Simulation summary

rev-vdW-DF2 run on α-cristobalite SiO2(101) with 4.9 single silanols per nm², band of the Si-O stretch of O bonded to Hf and Si (mixed with the Hf-O stretch of O bonded to Hf and Si; one mode per cell) at the reacting site before the step O-Hf(NEtMe)(OH)2* + H2O → O-Hf(OH)3* + HNEtMe (earlier: Hf(NEtMe)4 binds at O-H and loses NEtMe as HNEtMe, then H2O replaces the grafted group's NEtMe with OH, releasing HNEtMe (twice)), 1.6 nm² cell (remark: not checked against measurements) finished: infrared intensity (per cell, field normal to the surface) = 290 km/mol